Simulation summary

| formula | symmetry | system | theory | remark | result |
|---|---|---|---|---|---|
| trigonal TiPt₂Se₃Te₃ | P3m1 | Cl_{Te} (site 3 of 3), 1 in 12 | optPBE-vdW | - | density of electronic states g(E) within roughly 0.4 eV on either side of the Fermi level 0.483 states/eV per atom; spin polarization around the Fermi energy 20.17 %; total spin magnetic moment of the cell 1.309 μ_B; largest local spin magnetic moment μ_spin 0.349 μ_B |
| Hf2NbC3 | P-3m1 | neutral Hf vacancy, 24-atom cell | DFT-PBEsol | - | density of electronic states g(E) within roughly 0.4 eV on either side of the Fermi level 0.310 states/eV per atom |
| hexagonal V₅BGe₃ | P6₃/mcm | - | DFT-PBEsol | - | density of electronic states g(E) within roughly 0.4 eV on either side of the Fermi level 0.730 states/eV per atom |
| cubic PtZn₇ | Fm-3m | Au_{Pt}, 1 in 4 | DFT (r2SCAN) | - | density of electronic states g(E) within roughly 0.4 eV on either side of the Fermi level 0.257 states/eV per atom |
| palladosilicide (dipalladium silicide) | - | Al_{Pd} (11-fold site), 5.56% Al | vdW-DF3-opt2 | - | density of electronic states g(E) within roughly 0.4 eV on either side of the Fermi level 0.206 states/eV per atom |
| SnPt3Se8 | P-3m1 | - | GFN1-xTB (tight binding) | doubtful: it relaxed to a cell whose proportions differ from the given one's by over 8% | density of electronic states g(E) within roughly 0.4 eV on either side of the Fermi level 0.430 states/eV per atom |
| orthorhombic Fe₂Pd₇ | Fmmm | - | DFT (r2SCAN) | - | density of electronic states g(E) within roughly 0.4 eV on either side of the Fermi level 0.629 states/eV per atom; spin polarization around the Fermi energy -52.70 %; largest local spin magnetic moment μ_spin 3.567 μ_B |
| cubic Sr₃Ni₄Ge₄ | I-43m | Ge_{Ni}⁰, 33-atom cell | r2SCAN+rVV10 | - | density of electronic states g(E) within roughly 0.4 eV on either side of the Fermi level 0.538 states/eV per atom |
| CuAl2-type Ta2Ni | I4/mcm | Ge substituting for Ni, 25% Ge | DFT (r2SCAN) | - | density of electronic states g(E) within roughly 0.4 eV on either side of the Fermi level 0.739 states/eV per atom |
| cubic CrPt₆Cu | Fm-3m | - | PBEsol+SOC | - | density of electronic states g(E) within roughly 0.4 eV on either side of the Fermi level 1.108 states/eV per atom; largest local spin magnetic moment μ_spin 2.480 μ_B; maximum absolute m_orb over all atomic sites 0.092 μ_B |
| monoclinic WTiSn₂S₈ | C2/m | - | HSE12s | - | density of electronic states g(E) within roughly 0.4 eV on either side of the Fermi level 0.320 states/eV per atom |
| Mn3CoP4 | Pm | - | DFT-PBEsol | - | density of electronic states g(E) within roughly 0.4 eV on either side of the Fermi level 0.789 states/eV per atom; spin polarization around the Fermi energy -10.94 %; largest local spin magnetic moment μ_spin 0.361 μ_B |
| tetragonal Co₄PdSe₈ | I-4m2 | Zn_{Co}, 1 in 8 | optB86b-vdW | - | density of electronic states g(E) within roughly 0.4 eV on either side of the Fermi level 0.631 states/eV per atom |
| trigonal WMoCrC₃ | P3m1 | W_{Mo}⁰, 24-atom cell | DFT-PBEsol | doubtful: the average over energy may be far from the value at the Fermi level itself, and can even change the other way | density of electronic states g(E) within roughly 0.4 eV on either side of the Fermi level 0.247 states/eV per atom |
| trigonal HfTaN₂ | P-3m1 | Ti_{Hf}, 1 in 9 | SOGGA | - | density of electronic states g(E) within roughly 0.4 eV on either side of the Fermi level 0.420 states/eV per atom |
| orthorhombic CaMg₅Pt₆ | Cmmm | Cd_{Mg} (site 2 of 3), 1 in 15 | r2SCAN+rVV10 | - | density of electronic states g(E) within roughly 0.4 eV on either side of the Fermi level 0.231 states/eV per atom |
| ScNiSn | P-62m | neutral Sn vacancy, 27-atom cell | HSEsol | - | density of electronic states g(E) within roughly 0.4 eV on either side of the Fermi level 0.352 states/eV per atom |
| monoclinic ordered Hf₀.₆₂₅Ti₀.₃₇₅C | Cm | N_{C} (site 4 of 8), 1 in 24 | hybrid DFT (HSE06) | - | density of electronic states g(E) within roughly 0.4 eV on either side of the Fermi level 0.099 states/eV per atom |
| tetragonal Yb₂SnGe₂ | P4/mbm | Ge_{Sn}⁰, 30-atom cell | DFT (r2SCAN) | doubtful: the average over energy may be far from the value at the Fermi level itself, and can even change the other way | density of electronic states g(E) within roughly 0.4 eV on either side of the Fermi level 4.339 states/eV per atom |
| cubic TaMoFe₄ | F-43m | Fe_{Ta}⁰, 24-atom cell | DFT (r2SCAN) | - | density of electronic states g(E) within roughly 0.4 eV on either side of the Fermi level 0.784 states/eV per atom; spin polarization around the Fermi energy 12.17 %; total spin magnetic moment of the cell 43.15 μ_B; largest local spin magnetic moment μ_spin 3.167 μ_B |
| tetragonal CuIn₂ | I4₁/acd | - | DFT (r2SCAN) | - | density of electronic states g(E) within roughly 0.4 eV on either side of the Fermi level 0.283 states/eV per atom |
| cubic HfRhCuAl | F-43m | Nb_{Hf}, 1 in 8 | DFT (r2SCAN) | - | density of electronic states g(E) within roughly 0.4 eV on either side of the Fermi level 0.538 states/eV per atom |
| BaNb7O9 | P4/mmm | Cd substituting for Nb (site 3 of 3), 7.14% Cd | vdW-DF2 | - | density of electronic states g(E) within roughly 0.4 eV on either side of the Fermi level 0.335 states/eV per atom |
| monoclinic IrRh₂Co₄ | C2/m | - | DFT (r2SCAN) | - | density of electronic states g(E) within roughly 0.4 eV on either side of the Fermi level 0.996 states/eV per atom; spin polarization around the Fermi energy -50.48 %; largest local spin magnetic moment μ_spin 2.052 μ_B |
| cubic TiV₄W | F-43m | - | LAK | - | density of electronic states g(E) within roughly 0.4 eV on either side of the Fermi level 1.465 states/eV per atom |
| hexagonal trivanadium tetrasulfide (V₃S₄) | P6₃/m | - | hybrid DFT (HSE06) | - | density of electronic states g(E) within roughly 0.4 eV on either side of the Fermi level 0.247 states/eV per atom |
| triclinic Zr₂Ti₄MoN₇ | P-1 | V_{N}⁰ (next to 2 Mo and 4 Ti), 42-atom cell | DFT (r2SCAN) | - | density of electronic states g(E) within roughly 0.4 eV on either side of the Fermi level 0.349 states/eV per atom |
| rhombohedral Ca₄MgIn₃ | R-3m | - | DFT (r2SCAN) | - | density of electronic states g(E) within roughly 0.4 eV on either side of the Fermi level 0.470 states/eV per atom; polycrystalline shear modulus in the Voigt-Reuss-Hill approximation 22.77 GPa; Young's modulus (Voigt–Reuss–Hill average) 56.20 GPa; elastic constant C11 77.54 GPa; elastic constant C12 19.35 GPa; elastic constant C13 8.83 GPa |
| orthorhombic MoCoP | Pnma | V_{P}⁰, 24-atom cell | hybrid DFT (HSE06) | - | density of electronic states g(E) within roughly 0.4 eV on either side of the Fermi level 0.403 states/eV per atom |
| monoclinic ordered TiS₁.₅Te₀.₅ | Pm | - | mBEEF | - | density of electronic states g(E) within roughly 0.4 eV on either side of the Fermi level 0.343 states/eV per atom |
| hexagonal Nb₃Te₄ | P6₃/m | Ag_{Nb}, 1 in 12 | r2SCAN+rVV10+SOC | - | density of electronic states g(E) within roughly 0.4 eV on either side of the Fermi level 0.411 states/eV per atom |
| trigonal VW₄CN₄ | P3m1 | N_{C}⁰, 40-atom cell | SG4 | doubtful: the cells may differ in a second way, such as a distortion that only some of them made, so their differences needn't come from the stated change | density of electronic states g(E) within roughly 0.4 eV on either side of the Fermi level 0.400 states/eV per atom |